DFT results

Within PBEsol ΔSCF on r2SCAN+rVV10 geometries, a surface O atom (bonded to 3 Hf; 2.7 Å below the surface's top heavy atom; one of 12 alike) of amorphous HfO2 with 6.7 F atoms/nm² (remark: its lab check passed, but had no case like this; one small patch, and a learned potential made the glass; the surface is metastable, as it has a lower form) is found to have a core-level O 1s binding energy (from the vacuum level, calibrated to one measured line) of 535.88 eV and a core-level O 1s binding-energy shift (relative to the substrate's own line) of 0.10 eV. Within HSE06 ΔSCF on r2SCAN+rVV10 geometries, an O atom (in C2H4O; bonded to C, and to Si of the surface) of reacted MeCHO (turned into C3H7O (with CH3 from the slab, on Si)) on CH3-terminated amorphous SiO2 (4.1 Si-CH3 nm⁻²) (surface coverage 0.69 nm⁻²) (remark: its lab check passed, but had no case like this; one small patch, and a learned potential made the glass; other products may be lower) is found to have a core-level O 1s binding energy (from the vacuum level of the adsorbate-free surface, calibrated to one measured line) of 536.77 eV and a core-level O 1s binding-energy shift (relative to the substrate's own line) of -0.50 eV. Within r2SCAN ΔSCF on r2SCAN+rVV10 geometries, an O atom (bonded to C, and to Al of the surface) of intact adsorbed butanal on amorphous Al2O3 with 7.2 OH per nm² (coverage 0.90 per nm²) (remark: one small patch, and a learned potential made the glass; the surface is metastable, as it has a lower form; less sure, as electrons probably drifted into a level that the hole pulls down) is found to have a core-level O 1s binding energy (from the vacuum level of the adsorbate-free surface, calibrated to one measured line) of 538.75 eV, a core-level O 1s binding-energy shift (relative to the substrate's own line) of 2.72 eV and a final-state (screening) part of the O 1s shift (relative to the substrate's own line) of 0.28 eV.